Simulation summary

TiP-type AsZr by r²SCAN → phonon-limited resistivity at 300 K along the best direction in r2SCAN 32.29 μΩ cm
NbGaGe (Cmcm) by r²SCAN → phonon-limited resistivity at 300 K along the best direction in r2SCAN 14.64 μΩ cm, ratio of the highest to the lowest resistivity by direction in r2SCAN 2.23, phonon-limited resistivity at 77 K by Ziman's formula in r2SCAN 2.89 μΩ cm, rise of the phonon-limited resistivity with temperature at 300 K in r2SCAN 0.376 % per K, Drude lifetime of the electrons at 300 K in r2SCAN 22.9 fs, plasma energy in r2SCAN 3.06 eV
MoP2V (P-6m2, no. 187) by r²SCAN → phonon-limited resistivity at 300 K along the best direction in r2SCAN 13.74 μΩ cm, ratio of the highest to the lowest resistivity by direction in r2SCAN 1.54, phonon-limited resistivity at 77 K by Ziman's formula in r2SCAN 1.33 μΩ cm, rise of the phonon-limited resistivity with temperature at 300 K 0.42 % per K, Drude lifetime of the electrons at 300 K in r2SCAN 14.7 fs, plasma energy in r2SCAN 4.31 eV
In2LiPd (Fm-3m, no. 225) by r²SCAN → phonon-limited resistivity at 300 K along the best direction in r2SCAN 9.59 μΩ cm
Li2NiSn2 (I41/amd, no. 141) by r²SCAN → phonon-limited resistivity at 300 K along the best direction in r2SCAN 11.25 μΩ cm, ratio of the highest to the lowest resistivity by direction in r2SCAN 1.55, phonon-limited resistivity at 77 K by Ziman's formula in r2SCAN 2.12 μΩ cm, rise of the phonon-limited resistivity with temperature at 300 K in r2SCAN 0.366 % per K, Drude lifetime of the electrons at 300 K in r2SCAN 12.8 fs, plasma energy in r2SCAN 5.48 eV
Al2LiNi (Fm-3m, no. 225) by r²SCAN → phonon-limited resistivity at 300 K along the best direction in r2SCAN 4.93 μΩ cm, ratio of the highest to the lowest resistivity by direction in r2SCAN 1, phonon-limited resistivity at 77 K by Ziman's formula in r2SCAN 0.43 μΩ cm, rise of the phonon-limited resistivity with temperature at 300 K in r2SCAN 0.41 % per K, Drude lifetime of the electrons at 300 K in r2SCAN 20.6 fs, plasma energy in r2SCAN 6.94 eV
Be2CuNi (Fm-3m, no. 225) by r²SCAN → phonon-limited resistivity at 300 K along the best direction in r2SCAN 5.33 μΩ cm, ratio of the highest to the lowest resistivity by direction in r2SCAN 1, phonon-limited resistivity at 77 K by Ziman's formula 0.60 μΩ cm, rise of the phonon-limited resistivity with temperature at 300 K in r2SCAN 0.412 % per K, Drude lifetime of the electrons at 300 K in r2SCAN 12.5 fs, plasma energy in r2SCAN 8.56 eV
ScBe2C2 (P-3m1) by r²SCAN → phonon-limited resistivity at 300 K along the best direction in r2SCAN 10.79 μΩ cm, ratio of the highest to the lowest resistivity by direction in r2SCAN 1.18, phonon-limited resistivity at 77 K by Ziman's formula in r2SCAN 0.25 μΩ cm, rise of the phonon-limited resistivity with temperature at 300 K 0.59 % per K, Drude lifetime of the electrons at 300 K in r2SCAN 13.5 fs, plasma energy in r2SCAN 5.64 eV
CaH5NiY (I4mm, no. 107) by r²SCAN → phonon-limited resistivity at 300 K along the best direction in r2SCAN 11.86 μΩ cm, ratio of the highest to the lowest resistivity by direction in r2SCAN 85.08, phonon-limited resistivity at 77 K by Ziman's formula in r2SCAN 1.25 μΩ cm, rise of the phonon-limited resistivity with temperature at 300 K 0.56 % per K, Drude lifetime of the electrons at 300 K in r2SCAN 27.9 fs, plasma energy in r2SCAN 3.15 eV
C49-Si2Ti by r²SCAN → phonon-limited resistivity at 300 K along the best direction in r2SCAN 13.06 μΩ cm, ratio of the highest to the lowest resistivity by direction in r2SCAN 2.86, phonon-limited resistivity at 77 K by Ziman's formula 1.02 μΩ cm, rise of the phonon-limited resistivity with temperature at 300 K in r2SCAN 0.438 % per K, Drude lifetime of the electrons at 300 K in r2SCAN 26.0 fs, plasma energy in r2SCAN 3.32 eV; vs experimental value: Si2Ti (Fddd): plasma energy = 4.2 eV (optical)
Ni2P2Rb (I4/mmm, no. 139) by r²SCAN → phonon-limited resistivity at 300 K along the best direction in r2SCAN 19.39 μΩ cm, ratio of the highest to the lowest resistivity by direction in r2SCAN 33.50, phonon-limited resistivity at 77 K by Ziman's formula in r2SCAN 4.68 μΩ cm, rise of the phonon-limited resistivity with temperature at 300 K in r2SCAN 0.367 % per K, Drude lifetime of the electrons at 300 K in r2SCAN 7.5 fs, plasma energy in r2SCAN 4.77 eV
MoPtTi2 (Fm-3m, no. 225) by r²SCAN → phonon-limited resistivity at 300 K along the best direction in r2SCAN 13.20 μΩ cm, ratio of the highest to the lowest resistivity by direction in r2SCAN 1, phonon-limited resistivity at 77 K by Ziman's formula in r2SCAN 1.51 μΩ cm, rise of the phonon-limited resistivity with temperature at 300 K in r2SCAN 0.38 % per K, Drude lifetime of the electrons at 300 K in r2SCAN 33.3 fs, plasma energy in r2SCAN 3.33 eV